DFT results

amorphous In-Ga-Zn oxide (In:Ga:Zn = 1:4:1), O atom (bonded to 3 Ga at 1.84 to 2.01 Å), defect-free, quenched sample 3 by r2SCAN with semicore states (remark: such values missed their lab check; a learned potential made the glass; the sign means little, as η is near 1) => ¹⁷O C_Q -3.35 MHz
amorphous Ga-Zn-O with Ga:Zn = 1:1, O atom (bonded to 2 Ga and 1 Zn; 2.93 Å from the defect) at an O vacancy holding one H (charge +1; as H on metal; the missing O was bonded to 1 Ga and 3 Zn; nearest metals Zn at 2.0 Å, Zn at 2.0 Å, Ga at 2.1 Å, Zn at 2.1 Å and Ga at 3.2 Å) by r2SCAN (remark: such values missed their lab check; a learned potential made the glass) => ¹⁷O C_Q 4.52 MHz, electric-field-gradient (EFG) asymmetry η 0.52
amorphous In-Ga-O with In:Ga = 2:1, O atom (bonded to 2 In and 1 Ga; 3.27 Å from the defect) at interstitial H (charge -1; as a hydroxyl; nearest metals In at 2.6 Å, In at 2.6 Å, In at 2.6 Å, Ga at 2.8 Å and In at 2.9 Å) by LAK on r2SCAN geometries (remark: such values missed their lab check; a learned potential made the glass; it may ionize in a larger cell; metals trap two of the electrons, and in HSE06 such forms are almost never as stable as charge +1) => ¹⁷O C_Q 5.10 MHz
amorphous In-Ga oxide (In:Ga = 1:5), O atom (bonded to 1 In and 2 Ga; 3.07 Å from the defect) at an O vacancy (charge 0; the missing O was bonded to 3 Ga; nearest metals Ga at 1.7 Å, Ga at 2.2 Å, Ga at 2.2 Å, Ga at 3.4 Å and Ga at 3.5 Å) by r2SCAN (remark: such values missed their lab check; a learned potential made the glass; includes a lasting rearrangement of the glass) => ¹⁷O C_Q 4.45 MHz, electric-field-gradient (EFG) asymmetry η 0.21
In-Ga-Zn oxide (amorphous, 1:3:2 metal atomic ratio), O atom (bonded to 1 In, 2 Ga and 1 Zn at 1.96 to 2.16 Å), quenched, defect-free, sample ID 8 by r2SCAN with semicore states (remark: such values missed their lab check; a learned potential made the glass) => ¹⁷O C_Q -3.04 MHz
amorphous Ga-Zn-O with Ga:Zn = 2:1, O atom (bonded to 3 Ga; 2.49 Å from the defect) at an O vacancy with one H 2.2 Å away (charge -1; as H on metal; the missing O was bonded to 2 Ga and 1 Zn; the metals nearest to the vacant site are Ga at 1.2 Å, Zn at 1.9 Å, Ga at 2.4 Å, Ga at 2.7 Å and Zn at 3.1 Å) by r2SCAN (remark: such values missed their lab check; a learned potential made the glass; metals trap two of the electrons) => ¹⁷O C_Q 5.57 MHz, electric-field-gradient (EFG) asymmetry η 0.26
amorphous In-Ga-O with In:Ga = 1:2, O atom (bonded to 2 In and 1 Ga; to 1 In and 2 Ga without the defect; 3.30 Å from the defect) at an O vacancy with two H 3.5 and 4.1 Å away (charge 0; as two H on metals; the missing O was bonded to 1 In and 2 Ga; the metals nearest to the vacant site are Ga at 2.0 Å, In at 2.0 Å, Ga at 2.3 Å, In at 3.0 Å and In at 3.5 Å) by HSE06 on r2SCAN geometries (remark: such values missed their lab check; a learned potential made the glass) => ¹⁷O C_Q 5.50 MHz
amorphous Ga-Zn oxide (Ga:Zn = 5:1), O atom (bonded to 2 Ga and 1 Zn at 1.85 to 1.89 Å), defect-free, quenched sample 8 by r2SCAN with semicore states (remark: such values missed their lab check; a learned potential made the glass) => ¹⁷O C_Q 6.21 MHz
amorphous In-Zn-O with In:Zn = 1:3, O atom (bonded to 2 In and 1 Zn at 1.97 to 2.13 Å), quenched, defect-free, sample ID 6 by LAK on r2SCAN geometries (remark: such values missed their lab check; a learned potential made the glass) => ¹⁷O C_Q 2.67 MHz
amorphous Ga-Zn oxide (Ga:Zn = 1:5), O atom (bonded to 4 Zn; 2.74 Å from the defect) at an O vacancy holding one H (charge -1; as H on metal; the missing O was bonded to 4 Zn; nearest metals Zn at 1.6 Å, Zn at 1.8 Å, Zn at 1.8 Å, Zn at 2.5 Å and Zn at 3.4 Å) by LAK on r2SCAN geometries (remark: such values missed their lab check; a learned potential made the glass; metals trap two of the electrons, and in HSE06 such forms are almost never as stable as charge +1) => ¹⁷O C_Q -2.82 MHz
amorphous In-Zn oxide (In:Zn = 1:2), O atom (neighbours In at 2.06 Å (which has 4 O), In at 2.15 Å (6 O), In at 2.29 Å (6 O); 2.64 Å from the defect) at interstitial H (charge -1; as H on metal; nearest metals Zn at 1.8 Å, In at 2.0 Å, In at 2.1 Å, Zn at 2.9 Å and Zn at 2.9 Å) by r2SCAN (remark: such values missed their lab check; a learned potential made the glass; usually not the lowest form at this charge; includes a lasting rearrangement of the glass) => ¹⁷O C_Q 4.85 MHz, electric-field-gradient (EFG) asymmetry η 0.47
amorphous In-Zn-O with In:Zn = 2:1, O atom (bonded to 2 In and 1 Zn at 1.92 to 2.06 Å), quenched, defect-free, sample ID 4 by LAK on r2SCAN geometries (remark: such values missed their lab check; a learned potential made the glass) => ¹⁷O C_Q 4.21 MHz
low-density amorphous InGaZnO4 (5.24 g/cm³), O atom (bonded to 2 In and 2 Ga; to 2 In and 1 Ga without the defect; 2.93 Å from the defect) at an O vacancy holding two H (charge 0; as two H on metals; the missing O was bonded to 1 In, 1 Ga and 1 Zn; nearest metals Ga at 1.7 Å, Zn at 2.0 Å, In at 2.6 Å, Zn at 3.0 Å and In at 3.6 Å) by HSE06 on r2SCAN geometries (remark: such values missed their lab check; a learned potential made the glass; includes a lasting rearrangement of the glass; the sign means little, as η is near 1) => ¹⁷O C_Q 2.54 MHz
In-Ga-Zn oxide (amorphous, 3:2:1 metal atomic ratio), O atom (neighbours Zn at 2.00 Å (which has 3 O), Zn at 2.10 Å (4 O), In at 2.10 Å (4 O), In at 2.35 Å (5 O); 2.47 Å from the defect) at an O vacancy holding two H (charge 0; as two H on metals; the missing O was bonded to 1 In, 1 Ga and 1 Zn; nearest metals Ga at 1.8 Å, Zn at 1.9 Å, In at 2.2 Å, Ga at 3.2 Å and Ga at 3.5 Å) by r2SCAN (remark: such values missed their lab check; a learned potential made the glass; the sign means little, as η is near 1) => ¹⁷O C_Q 1.06 MHz, electric-field-gradient (EFG) asymmetry η 0.91
amorphous In-Ga-Zn oxide (In:Ga:Zn = 10:1:1), O atom (bonded to 3 In and 1 Zn at 1.95 to 2.50 Å), defect-free, quenched sample 6 by r2SCAN with semicore states (remark: such values missed their lab check; a learned potential made the glass) => ¹⁷O C_Q 4.25 MHz
amorphous Ga2O3, O atom (bonded to 3 Ga; 2.43 Å from the defect) at interstitial H (charge +1; as a hydroxyl; nearest metals Ga at 2.4 Å, Ga at 2.5 Å, Ga at 2.5 Å, Ga at 2.6 Å and Ga at 3.0 Å) by HSE06 on r2SCAN geometries (remark: such values missed their lab check; a learned potential made the glass) => ¹⁷O C_Q 4.57 MHz
amorphous In-Zn-O with In:Zn = 5:1, O atom (bonded to 3 In and 1 Zn; 3.09 Å from the defect) at an O vacancy holding two H (charge +2; as one H on metal and a hydroxyl; the missing O was bonded to 3 In; nearest metals In at 1.9 Å, In at 2.2 Å, In at 2.7 Å, In at 3.1 Å and In at 3.3 Å) by HSE06 on r2SCAN geometries (remark: such values missed their lab check; a learned potential made the glass) => ¹⁷O C_Q -1.39 MHz
amorphous Ga-Zn-O with Ga:Zn = 1:2, O atom (bonded to 2 Ga and 2 Zn; 3.36 Å from the defect) at an O vacancy (charge 0; the missing O was bonded to 2 Ga and 1 Zn; nearest metals Zn at 1.5 Å, Ga at 1.9 Å, Ga at 2.4 Å, Zn at 3.2 Å and Zn at 3.4 Å) by LAK on r2SCAN geometries (remark: such values missed their lab check; a learned potential made the glass; the sign means little, as η is near 1) => ¹⁷O C_Q 2.08 MHz
In-Ga-Zn oxide (amorphous, 2:3:1 metal atomic ratio), O atom (bonded to 3 In and 1 Ga; to 2 In and 1 Ga without the defect; 3.34 Å from the defect) at interstitial H (charge -1; as a hydroxyl; nearest metals Ga at 2.3 Å, In at 2.8 Å, In at 2.8 Å, In at 2.9 Å and Ga at 2.9 Å) by HSE06 on r2SCAN geometries (remark: such values missed their lab check; a learned potential made the glass; metals trap two of the electrons, and in HSE06 such forms are almost never as stable as charge +1; includes a lasting rearrangement of the glass) => ¹⁷O C_Q 2.26 MHz
amorphous In-Ga-Zn oxide (In:Ga:Zn = 4:1:1), O atom (bonded to 3 In; 2.99 Å from the defect) at an O vacancy holding one H (charge +1; as H on metal; the missing O was bonded to 3 In; nearest metals In at 2.1 Å, In at 2.3 Å, In at 2.5 Å, In at 3.1 Å and In at 3.2 Å) by r2SCAN (remark: such values missed their lab check; a learned potential made the glass) => ¹⁷O C_Q 4.32 MHz, electric-field-gradient (EFG) asymmetry η 0.13
In-Ga-Zn oxide (amorphous, 1:3:6 metal atomic ratio), O atom (neighbours Zn at 1.90 Å (which has 3 O), Zn at 1.97 Å (4 O), Zn at 2.02 Å (4 O), Zn at 2.05 Å (4 O); 2.74 Å from the defect) at an O vacancy (charge +2; the missing O was bonded to 1 Ga and 3 Zn; nearest metals Zn at 2.3 Å, Zn at 2.5 Å, Zn at 2.6 Å, Ga at 2.8 Å and Zn at 3.2 Å) by LAK on r2SCAN geometries (remark: such values missed their lab check; a learned potential made the glass; includes a lasting rearrangement of the glass) => ¹⁷O C_Q 3.44 MHz, electric-field-gradient (EFG) asymmetry η 0.23
amorphous In-Zn oxide (In:Zn = 1:1), O atom (bonded to 2 In and 1 Zn at 1.98 to 2.11 Å), defect-free, quenched sample 7 by LAK on r2SCAN geometries (remark: such values missed their lab check; a learned potential made the glass) => ¹⁷O C_Q 4.71 MHz
amorphous In-Ga-Zn oxide (In:Ga:Zn = 2:1:2), O atom (bonded to 1 In, 1 Ga and 2 Zn; 2.85 Å from the defect) at an O vacancy holding one H (charge +1; as H on metal; the missing O was bonded to 2 In and 1 Ga; nearest metals In at 2.0 Å, Ga at 2.0 Å, In at 2.1 Å, Ga at 3.2 Å and Zn at 3.6 Å) by LAK on r2SCAN geometries (remark: such values missed their lab check; a learned potential made the glass; includes a lasting rearrangement of the glass) => ¹⁷O C_Q 2.30 MHz
In-Ga-Zn oxide (amorphous, 3:1:1 metal atomic ratio), O atom (bonded to 3 In and 1 Ga; 3.28 Å from the defect) at interstitial H (charge -1; as a hydroxyl; nearest metals Ga at 2.5 Å, In at 2.7 Å, Ga at 2.7 Å, In at 2.9 Å and Ga at 3.1 Å) by HSE06 on r2SCAN geometries (remark: such values missed their lab check; a learned potential made the glass; it may ionize in a larger cell; metals trap two of the electrons, and in HSE06 such forms are almost never as stable as charge +1; includes a lasting rearrangement of the glass) => ¹⁷O C_Q 1.59 MHz
amorphous In-Ga-O with In:Ga = 1:1, O atom (bonded to 3 In at 2.05 to 2.14 Å), quenched, defect-free, sample ID 8 by LAK on r2SCAN geometries (remark: such values missed their lab check; a learned potential made the glass) => ¹⁷O C_Q 4.77 MHz
In-Ga-Zn oxide (amorphous, 5:1:6 metal atomic ratio), O atom (bonded to 3 In and 1 Ga; 3.58 Å from the defect) at an O vacancy holding two H (charge 0; as two H on metals; the missing O was bonded to 1 In and 2 Zn; nearest metals Zn at 1.9 Å, In at 2.1 Å, Zn at 2.1 Å, Zn at 2.8 Å and Zn at 3.0 Å) by HSE06 on r2SCAN geometries (remark: such values missed their lab check; a learned potential made the glass; includes a lasting rearrangement of the glass) => ¹⁷O C_Q -1.87 MHz
In-Ga-Zn oxide (amorphous, 1:2:1 metal atomic ratio), O atom (bonded to 1 In, 1 Ga and 1 Zn; 3.63 Å from the defect) at an O vacancy with one H 3.9 Å away (charge -1; as H on metal; the missing O was bonded to 1 In and 2 Ga; the metals nearest to the vacant site are In at 1.4 Å, Ga at 1.7 Å, Zn at 2.2 Å, Ga at 2.8 Å and Zn at 3.6 Å) by r2SCAN (remark: such values missed their lab check; a learned potential made the glass; metals trap two of the electrons, and in HSE06 such forms are almost never as stable as charge +1) => ¹⁷O C_Q 5.14 MHz, electric-field-gradient (EFG) asymmetry η 0.24
In-Ga-Zn oxide (amorphous, 2:1:3 metal atomic ratio), O atom (bonded to 1 In, 1 Ga and 1 Zn; 3.94 Å from the defect) at an O vacancy holding two H (charge 0; as two H on metals; the missing O was bonded to 2 In and 2 Zn; nearest metals In at 2.2 Å, In at 2.2 Å, Zn at 2.4 Å, Zn at 3.1 Å and Zn at 3.1 Å) by r2SCAN (remark: such values missed their lab check; a learned potential made the glass) => ¹⁷O C_Q 4.88 MHz, electric-field-gradient (EFG) asymmetry η 0.59